DFT results

* La5Cu2Zn (space group I4/mcm): DFT-r2SCAN net spin moment 0.09 μB/atom
* Ti2VIr5 (space group Pbam): DFT-r2SCAN net spin moment 0.00 μB/atom